With ωB97M-V/C-PCM//B3LYP-D4, we obtain for the hydrolytic ring opening of the silicon nitride model cluster Si(NH2)2NH(SiH2NH) at the Si–N bond of Si(NH2)2-NH with H3PO4 assistance in aqueous solution (3 further explicit waters, etchant at 1 mol/L, associative path) (remark: this method missed its lab check) a ΔG(INT4) vs. separated reactants (adduct, 25 °C) of -53.4 kJ mol⁻¹, a relative Gibbs energy of intermediate 5 (adduct, 25 °C, separated reactants = 0) of -62.1 kJ mol⁻¹, a Gibbs free energy of intermediate 6 (adduct) relative to the separated reactants at 25 °C of -71.1 kJ mol⁻¹ and a free-energy change at 25 °C on going from the separated reactants to the sixth transition state (cleavage of the Si-N bond) of -73.9 kJ mol⁻¹.